Crystal, Space group, Theory, Remark, Result
cubic Nb4Mn4Ni4GaSi3, "P-43m, No. 215", PBEsol, doubtful, net spin moment 0.20 μB/atom
tetragonal Ag2CuInS4, "I-42m, No. 121", HSE06, "doubtful: the average over energy may be far from the value at the Fermi level itself, and can even change the other way", density of states within about 0.2 eV of the Fermi energy 0.572 states/eV per atom
orthorhombic HfTaNbWSi2, "Ama2, No. 40", HSE06, -, density of states within about 0.4 eV of the Fermi energy 0.470 states/eV per atom
tetragonal Pb4CdS5, "I4/mmm, No. 139", PBEsol, -, electron band mass 0.24 m_0